Calculated properties

r²SCAN predicts that monoclinic Cu2ZnGeTe3Se (Cm) (Cm order with 50% unlike pairs) has an a-axis length of 8.362 angstrom, a lattice parameter b of 8.395 angstrom, a c of 7.199 angstrom, a theoretical density of 5.850 g/cm³ and an avg. NN distance rNN of 2.480 angstrom.
r²SCAN gives hexagonal ordered Si0.5Sn0.5 (P63mc) a calculated band-gap energy of 0.4 eV.
DFT-LDA gives monoclinic C6H4Te4 (P21/c) an electron band mass of 1.10 m₀.
PET-MAD-S 1.6 (machine-learned potential) gives tetragonal NaIn3As2S2 (P-4m2) a min. optical phonon freq. at Γ (imag. as negative) of 43.37 cm-1.
BLYP gives trigonal MgZn5S4Se2 (P3m1) (at 4 GPa) a harmonic mean of the directional hole effective masses of 0.427 m₀.
r²SCAN predicts that triclinic ordered Ir2Te1.25S1.75 (P1) has a strong optical absorption onset E_onset at 10 μm⁻¹ of 1.119 eV, a spectral reflectance at 589 nm of 49.32 %, a refractive index at 589 nm of 4.461, an extinction coefficient κ (λ = 589 nm) of 2.321, a refractive index at 193 nm of 1.828 and an extinction coefficient κ (λ = 193 nm) of 2.145.
SevenNet-l3i5 (machine-learned potential) gives orthorhombic PtPdHgIn (Pmmm) (at 16 GPa) an average volume per atom of 16 Å^3/atom.
HSE gives rhombohedral CaLa2PbO6 (R-3) a calculated Eg^dir of 4.660 eV, a G_VRH of 49.64 GPa, a Hill-averaged Young's modulus of 125.9 GPa, a c11 of 201.3 GPa, a c12 of 88.92 GPa and a c13 of 37.52 GPa.
mBEEF predicts that monoclinic InAl2P2Sb (Cm) (remark: doubtful) has an electron band mass of 0.38 m₀.
vdW-DF-cx predicts that Ru5NiSi6 (C2/m) (+2% uniaxial strain along [010]) has a DOS near EF (about ±0.4 eV) of 0.427 states/eV per atom.
HSE predicts that orthorhombic ordered PbGe0.75Sn0.25 (Cmm2) (+3% biaxial strain in the (100) plane) has a DOS near EF (about ±0.2 eV) of 0.245 states/eV per atom.
DFT-LDA predicts that trigonal In2AlAs2Sb (P-3m1) (-0.5% biaxial strain in the (0001) plane) has a calculated band-gap energy of 0.0 eV.
RS-DDH predicts that rhombohedral KTlMnSnI6 (R3) (on the lattice of TlAgMnSnI6) has a largest atomic spin magnetic moment of 4.500 Bohr magnetons.
GGA-PBEsol gives rhombohedral H4MnSb3NS6 (R3) an electron band mass of 0.40 m₀.
MS2 predicts that cubic H8N2ClF (F-43m) (at 5 GPa) has an electron band mass of 0.44 m₀.
mBEEF predicts that monoclinic ordered Sn1.5Si1.5N4 (C2) (remark: doubtful) has a harmonic mean of the directional hole effective masses of 1.612 m₀.
BEEF-vdW gives hexagonal Ga6IrTeSe (P-62m) (remark: doubtful: it includes the strain energy of another functional's geometry) a ΔEf of -0.1 eV/atom.
rev-vdW-DF2 gives rhombohedral SnPb3O6 (R3) an average volume per atom of 17 Å^3/atom.
HSE gives cubic CoFe7 (Fm-3m) (on the lattice of CoCu7) a calculated band-gap energy of 0.0 eV.
DFT-LDA gives orthorhombic Al4N2AsSb (Pmm2) (+1% biaxial strain in the (100) plane) a DOS near EF (about ±0.2 eV) of 0.220 states/eV per atom.
PET-MAD-S 1.6 (machine-learned potential) gives rhombohedral HgZn3S3Te (R3m) (-1.6% biaxial strain in the (0001) plane) an elastic strain energy of 3.671 meV/atom and a half-trace of the in-plane stress tensor (compression negative) of -1.620 GPa.
HSE predicts that tetragonal Na4WO5 (I4) has a c33 of 40.42 GPa, a c44 of 40.82 GPa, a Poisson's ratio (Voigt–Reuss–Hill average) of 0.252, a longitudinal sound velocity vl (polycrystalline) of 4.114 km s⁻¹, a shear sound speed (polycrystalline) of 2.370 km s⁻¹ and a θD^el of 335.2 K.
GGA-PBEsol gives Mn2C (Pnnm) (+1.6% uniaxial strain along [010]) an elastic strain energy of 1.474 meV/atom and a stress along the uniaxial loading direction (positive for tension) of 3.230 GPa.
HISS predicts that rhombohedral LiLa2FeO6 (R-3) (-0.75% uniaxial strain along [0001]) (remark: not the ground state) has an electron band mass of 1.52 m₀.